Simulation summary

Compound, Case, Theory, Remark, Result
"Zr–Xe pair (neutral atoms, isolated)", "lowest state found, E(AB) − E(A) − E(B)", scalar-relativistic CCSD(T), not checked against measurements, interaction energy at a separation of 0.35 Å 8396.1 eV; interaction energy at a separation of 0.4 Å 5764.2 eV; interaction energy at a separation of 0.45 Å 4141.0 eV; interaction energy at a separation of 0.5 Å 3085.4 eV; interaction energy at a separation of 0.6 Å 1788.6 eV; interaction energy at a separation of 0.7 Å 1049.5 eV
*CH3CHOH → *CH2CHOH + *H over Cu(111), -, r2SCAN+rVV10//rev-vdW-DF2, the same calculation in rev-vdW-DF2 missed its lab check, "intrinsic activation energy of the surface step, from the adsorbed reactant 0.96 eV"